{"formula": "hexagonal La2O3", "case": "Co atom occupying a La lattice site (Co_La), charge 0, spin 2, about Cs symmetry, nucleus: La with 7 O at 2.36 to 2.73 Å, 3.96 Å from the atom with the most spin, mean of 2 alike", "xc": "DD-PBE0 on HSE06 geometries", "remark": "hardly checked against measurements for such a metal; the isotropic part lacks core polarization", "isotropic part of the ¹³⁹La hyperfine tensor [MHz]": 4.91, "anisotropic ¹³⁹La hyperfine coupling constant b (A∥ = a + 2b) [MHz]": 0.96}
{"formula": "HfZrO4", "sg": "Pc", "case": "La on Zr's site next to N on O's site, polar orthorhombic phase, Hf and Zr in alternate (001) planes, charge +1, spin 1/2, on the O site with 2 Hf and 2 Zr at a mean 2.19 Å, about C1 symmetry, nucleus: La with 7 O at 2.26 to 2.73 Å and 1 N at 2.67 Å, part of the defect, 2.67 Å from the atom with the most spin", "xc": "r²SCAN on HSE06 geometries", "remark": "the isotropic part lacks core polarization", "isotropic part of the ¹³⁹La hyperfine tensor [MHz]": -11.5, "anisotropic ¹³⁹La hyperfine coupling constant b (A∥ = a + 2b) [MHz]": -2.96}